Within r²SCAN ΔSCF, the P–La complex (P_{Si}–La_{Zr}) in zircon-type ZrSiO4 (charge 0, atom: P with 4 O at 1.53 to 1.55 Å, part of the defect) (remark: such values missed their lab check, which had only other elements) is found to have a ΔE_B(P 2p) relative to P_Si (q = +1) of -0.44 eV, an initial-state term of ΔE_B(P 2p) (reference: P on the Si site, defect charge +1) of -0.46 eV and a core-hole screening contribution to the P 2p binding-energy shift with respect to substitutional P_Si with charge +1 of 0.02 eV.
Within r²SCAN ΔSCF, Ru replacing In in InP (charge +1, atom: P with 1 Ru at 2.27 Å and 3 In at 2.63 Å, 2.3 Å from the defect) (remark: such values missed their lab check, which had only other elements; one k-point can split like atoms by about 0.3 eV) is found to have a P 2p core-level shift (CLS) referenced to the ideal bulk crystal of 0.58 eV, an initial-state component of the phosphorus 2p XPS chemical shift, referenced to the defect-free host of 0.70 eV and a final-state relaxation contribution to the P 2p BE shift from the perfect-lattice value of -0.12 eV.
Within PBEsol ΔSCF on r²SCAN geometries, the H–O complex (H_{i}–O_{P}) in GaP (charge +2, atom: P with 4 Ga at 2.31 to 2.42 Å, 2.8 Å from the defect) (remark: such values missed their lab check, which had only other elements; one k-point can split like atoms by about 0.3 eV) is found to have a P 2p core-level shift (CLS) referenced to the ideal bulk crystal of 0.73 eV.